First-principles data

Task: estimate the r2SCAN+rVV10 result for MoCl$_5$ on a-SiO$_2$ with 2.1 Me3SiO and 2.1 OH per nm² (intact molecule, surface coverage 0.69 nm^-2) (remark: distant slab atoms move, so it may depend on the cell's size; one small patch, and a learned potential made the glass; the surface is metastable, as it has a lower form).
Answer: d$_{min}$(Mo_ads-O_surf) 2.32 Å, length of the shortest O-H···Cl H-bond, measured from the surface H atom to the acceptor 2.57 Å and largest change in Mo-Cl bond length on adsorption 0.078 Å

Task: estimate the PBEsol on HSE06 geometries result for a vacancy of Ga in InGaZnO4 (P2/m) (Ga and Zn ordered in rows, charge 0, spin 1/2, about C1 symmetry, nucleus: Zn with 5 O at 1.95 to 2.24 Å, 2.94 Å from the atom with the most spin) (remark: the state is in doubt).
Answer: ⁶⁷Zn quadrupolar coupling constant C$_Q$ 18.1 MHz and local spin population from Voronoi analysis 0.005 electrons